Computed values

PBEsol run on La3Pt8Ni in R-3m, Zr substituting for La (20-fold site), 1 in 12 finished: substitution energy = 1.78 eV
PET-MAD-S 1.6 (machine-learned potential) run on rhombohedral Ta-Mo compound Ta3Mo2 in R-3m, rhombohedral, substitutional vanadium impurity at the Ta site (next to 7 Mo and 7 Ta), 1 in every 21 substituted finished: substitution energy = 0.10 eV